Simulation summary

AlGa₇As₈ in F4̄3m, No. 216, interstitial C atom (Cᵢ), alloy with ordered site occupancies
functional: HSE
distance from the C atom to its nearest neighbour, As (charge +1): 1.79 Å
distance from the C atom to its nearest neighbour, As (charge 0): 1.84 Å
distance from the C atom to its nearest neighbour, As (charge -1): 1.90 Å